Calculated properties

[HLE17] hexagonal ordered Rb2K0.5Na0.5Sb in P-6m2, hexagonal: direction-averaged hole mass m_h (harmonic mean) = 1.774 mₑ
[PBEsol] 2H-YCuO2 in P6_3/mmc, hexagonal, -2.4% isotropic strain within the (10-10) plane (remark: doubtful): direction-averaged hole mass m_h (harmonic mean) = 1.524 mₑ
[PBEsol] orthorhombic Ga2BN3 in Imm2, orthorhombic, under an applied pressure of 5 GPa: direction-averaged hole mass m_h (harmonic mean) = 0.501 mₑ
[rev-vdW-DF2] trigonal ZnAg2C2O6 in P-3, trigonal (remark: doubtful): direction-averaged hole mass m_h (harmonic mean) = 2.023 mₑ
[r2SCAN] orthorhombic YSc3AlN5 in Imm2, orthorhombic: direction-averaged hole mass m_h (harmonic mean) = 0.390 mₑ, median optical transition energy = 5.476 eV
[vdW-DF-C09] cubic lanthanum gallium oxide (remark: doubtful): direction-averaged hole mass m_h (harmonic mean) = 0.940 mₑ
[PBEsol+D3(BJ)] orthorhombic C4H10N2O2 in Pnma, orthorhombic, +0.8% isotropic strain within the (100) plane: direction-averaged hole mass m_h (harmonic mean) = 3.116 mₑ
[LDA] monoclinic C2H9N11O8 in C2/c, monoclinic, under an applied pressure of 1.5 GPa: direction-averaged hole mass m_h (harmonic mean) = 4.587 mₑ
[r2SCAN] monoclinic ordered Ga0.125Al0.875P0.25As0.75 in Pm, monoclinic, +2% equibiaxial strain in (100), other strain components zero: direction-averaged hole mass m_h (harmonic mean) = 0.281 mₑ, E_strain = 9.977 meV/atom, avg. in-plane stress (+ = tension) = 3.476 GPa
[rev-vdW-DF2] SnO in Cmce: direction-averaged hole mass m_h (harmonic mean) = 0.883 mₑ
[PBEsol] Al4CO4 in Cmc21, +1% uniaxial strain along [001] (remark: doubtful): direction-averaged hole mass m_h (harmonic mean) = 6.233 mₑ
[rSCAN] orthorhombic TlVF8 in Amm2, orthorhombic, [001] axis strained uniaxially by +2% (remark: doubtful): direction-averaged hole mass m_h (harmonic mean) = 0.909 mₑ